DFT results

Ti at the Σ19 (116)[1-10] symmetric tilt grain boundary in bcc Mo, one solute atom per 0.61 nm²; DFT (PBEsol) (remark: the same calculation in r2SCAN missed its lab check); solute binding energy at the most stable site relative to a substitutional site in bulk Mo, negative if bound -0.09 eV